DFT results

1. amorphous In-Ga oxide (In:Ga = 1:2), O atom (bonded to 3 In and 1 Ga; 3.81 Å from the defect) at an O vacancy holding one H (charge +1; as H on metal; the missing O was bonded to 1 In and 2 Ga; nearest metals Ga at 1.7 Å, In at 2.0 Å, Ga at 2.6 Å, Ga at 3.3 Å and In at 3.4 Å): DFT-r2SCAN (remark: not checked against measurements; a learned potential made the glass; without the cell's charged background, about 0.2 eV higher per unit of positive charge; with the core hole its sign may differ) initial-state O 1s binding-energy shift (relative to its element's mean in the defect-free film) 0.74 eV, initial-state O 1s binding-energy shift (relative to the same atom without the defect) 0.10 eV
2. NH₂/H-terminated AlN(101̄0) (one NH₂ on each top-layer Al, one H on each top-layer N), C atom (bonded to 3 H and Al; C-Al 1.97 Å) of intact adsorbed AlMe3, coverage 1.08 per nm²: PBEsol ΔSCF on r²SCAN+rVV10 geometries (remark: its lab check passed, but had no case like this) core-level C 1s binding energy (from the vacuum level of the adsorbate-free surface, calibrated to one measured line) 287.10 eV
3. tetragonal SrTiO3 (I4/mcm), Al on Ti's site, net spin 1 μB at charge 0 and 0 μB at charge -1: DD-r²SCAN (remark: one charge is never the lowest (negative U); depends on the cell's size; may include a distortion of the host itself) mass-weighted displacement ΔQ between the charge states (0/-1) 3.09 amu^½ Å, largest displacement of an atom between the charge states (0/-1) 0.17 Å
4. abstraction RhCl(CO)₂(g) + GeH₃(g) → Rh(CO)₂(g) + GeH₃Cl(g): ωB97X-D3(BJ) activation entropy at 298 K and 1 bar (from separated reactants, doublet path) -143.5 J/(mol K), zero-point contribution to the activation enthalpy (from separated reactants, doublet path) 4.0 kJ/mol
5. amorphous In-Ga-Zn-O (In:Ga:Zn = 2:1:2), O atom (bonded to 2 In and 1 Zn; 3.40 Å from the defect) at an O vacancy with one H 3.5 Å away (charge -1; as H on metal; the missing O was bonded to 1 In, 1 Ga and 1 Zn; the metals nearest to the vacant site are Zn at 1.7 Å, In at 1.9 Å, In at 2.4 Å, Zn at 3.3 Å and In at 3.4 Å): LAK on r²SCAN geometries (remark: such values missed their lab check; a learned potential made the glass; it may ionize in a larger cell; metals trap two of the electrons, and in HSE06 such forms are almost never as stable as charge +1) quadrupole coupling C_Q of ¹⁷O 4.94 MHz
6. wurtzite Al₀.₆₇Sc₀.₃₃N(0001) thin-film capacitor with its top and bottom Mo(110) electrodes shorted together, 8 cation planes thick, ordered alloy with zigzag chains of the rarer cation, bcc Mo strained to fit the film, abrupt single-domain model, with Sc in place of all the outermost cations at its top interface, at the top electrode: TASK on r²SCAN+rVV10 geometries (remark: the same calculation in r2SCAN+rVV10 missed its lab check; carriers spilled into the film in r2SCAN+rVV10, so barriers and fields reflect a pinned band edge, not the interface; includes any change in the interface's bonding) change in the electron barrier on polarization switching (pointing away from the electrode minus toward it) -3.10 eV
7. h-BN (P63/mmc), N on B's site, net spin 0 μB at charge +2 and 1 μB at charge +1: DD-r²SCAN mass-weighted displacement ΔQ between the charge states (+2/+1) 0.49 amu^½ Å, largest displacement of an atom between the charge states (+2/+1) 0.05 Å
8. one added water molecule (whole or as two hydroxyls) in amorphous In-Ga-Zn oxide (In:Ga:Zn = 1:1:2), at a site beside a void where it rests at charge 0 as two hydroxyls, with O bonded to Zn at 2.06 Å, Zn at 2.08 Å, In at 2.18 Å, and O bonded to Ga at 1.90 Å, Zn at 2.07 Å, Fermi level at the conduction band minimum, against water vapour: DFT-HSE06 (remark: a learned potential made the glass; not checked against measurements, and a related check on crystals missed; without dispersion; one site in one model) formation energy (charge 0) -1.47 eV
9. bare Pt(111), F atom (bonded to C; one of 6 alike) of intact adsorbed hexafluoroacetylacetone (enol), coverage 0.94 per nm²: PBEsol ΔSCF on r²SCAN+rVV10 geometries (remark: not checked against measurements) core-level F 1s binding-energy shift (relative to F bonded to C in gaseous Hhfac, a mean over 6 such atoms, after adding the adsorbate-free surface's work function) -1.86 eV
10. aqueous-phase Si–C scission by HF₂⁻ in the SiF₃-C(SiH₃)₃ cluster model of SiC or SiCO, 3 further explicit waters, etchant at 1 mol/L, associative path: r²SCAN-D4/SMD//B3LYP-D4 (remark: this method missed its lab check; no saddle was found, so a constrained structure stands in for it) Gibbs energy of the first transition state relative to the separated reactants (Si-F forms, 25 °C) 33.4 kJ/mol, Gibbs energy of the third transition state relative to the separated reactants (Si-C breaks, 25 °C) 65.4 kJ/mol
11. TiO₂ (anatase, (101) surface, no adsorbates), ordered monolayer of the sulfonic acid C10H5F17O3S (R-SO3H → RSO3* + H*, R = 1H,1H,2H,2H-perfluorodecyl, H* on a surface anion), 2.07 molecules per nm², 2 per cell: r²SCAN+rVV10 on rev-vdW-DF2 geometries (remark: not checked against measurements) reaction energy per molecule (from the uncoated surface and the gas, negative if favourable) -2.79 eV
12. ZrO₂(1̄11) (monoclinic, fluorinated surface, 18.0 F/nm²), ligand transfer F* + TiCl4 → Cl* + TiFCl3, which hands Cl to a top Zr atom (originally bonded to 5 F and 3 O; already with 1 Cl in place of as many F), 1.33 nm² cell: HSE06-D3(BJ)//r²SCAN+rVV10 (remark: r2SCAN+rVV10 missed its lab check on barriers; a more strongly bound state lies off this path; the ligand ends on another atom; the saddle may be that of another motion; the starting surface has a lower form; the surface is metastable, as it has a lower form) overall barrier (largest rise from any state to a later one, desorption included) 0.65 eV